Simulation summary

When rock-salt MgS (Fm-3m) is calculated with GLLB-SC, the hole effective mass m$_{h}$* harmonically averaged over directions is 0.577 m₀.
We ran DFT-PBE on Zn6GaAl3O12 (Cm) and found that its hole effective mass m$_{h}$* harmonically averaged over directions is 1.152 m₀.
When Cs$_{2}$SnBr$_{3}$I$_{3}$ (R3m) (+2% biaxial strain in the (11-20) plane) is calculated with DFT-PBEsol (remark: doubtful), the hole effective mass m$_{h}$* harmonically averaged over directions is 0.590 m₀.
We ran DFT-PBEsol on cubic BaTiO3 (Pm-3m) (+0.75% shear strain between [001] and [110]) (remark: doubtful) and found that its hole effective mass m$_{h}$* harmonically averaged over directions is 1.085 m₀.
We ran PBE+D3(BJ) on Rb$_{6}$BiAs (P4/mmm) (at 6 GPa) (remark: doubtful) and found that its hole effective mass m$_{h}$* harmonically averaged over directions is 0.760 m₀.
We ran BLYP on Y$_{2}$BiNbO$_{7}$ (Imma) and found that its hole effective mass m$_{h}$* harmonically averaged over directions is 2.520 m₀.
We ran DFT (LDA) on AlB$_{3}$N$_{4}$ (Pmm2) (at 2 GPa) and found that its hole effective mass m$_{h}$* harmonically averaged over directions is 1.159 m₀.
When ordered Ca$_{0.5}$Sr$_{0.5}$SnO$_{3}$ (P4/mmm) is calculated with AM05 (remark: doubtful), the hole effective mass m$_{h}$* harmonically averaged over directions is 1.032 m₀.
When a sheet of Hf2Pt2Se3S5 is calculated with DFT-PBEsol, the hole effective mass m$_{h}$* harmonically averaged over directions is 0.273 m₀.
We ran DFT-PBE on Mg$_{2}$In$_{2}$O$_{5}$ (P6$_{3}$/mmc) (remark: doubtful) and found that its hole effective mass m$_{h}$* harmonically averaged over directions is 3.618 m₀.
We ran DFT-PBEsol on Cd$_{2}$ZnTe$_{3}$ (Imm2) (-3% biaxial strain in the (010) plane, other dimensions held) and found that its hole effective mass m$_{h}$* harmonically averaged over directions is 0.175 m₀ and its mean in-plane stress σ$_{∥}$ (positive = tensile) is -3.443 GPa.
When ordered Hf$_{0.5}$Zr$_{0.5}$O$_{2}$ (Pc) (at 16 GPa) is calculated with rVV10 (remark: doubtful), the hole effective mass m$_{h}$* harmonically averaged over directions is 1.361 m₀.